Simulation summary

Compound & System & Method & Calculated initial band gap E$_{g}$ of the thin slab with its surface states [eV] & Vacuum-referenced highest occupied level of the unreacted slab [eV] & pre-reaction slab LUMO (vs. vacuum) [eV] & Calculated transition-state bandgap of the thin slab with surface states included [eV] & Calculated electronic gap of the thin slab model with its surface states following the reaction and release of any volatile product [eV] & Post-reaction HOMO level of the slab relative to E$_{vac}$ (any gaseous by-product removed) [eV] \\
\hline
SiO$_{2}$(101) (α-cristobalite, 4.9 single silanols/nm²) & reaction O-Hf(OiPr)3* → O-HfH(OiPr)2* + Me2C=O (β-hydride elimination; following O-H* + Hf(OiPr)4 → O-Hf(OiPr)3* + iPrOH; the grafted Hf is bonded to one O and one OH of the surface), 1.63 nm² supercell & HSE06-D3(BJ)//r2SCAN+rVV10 & 6.14 & -7.28 & -1.14 & 4.76 & 6.16 & -7.32 \\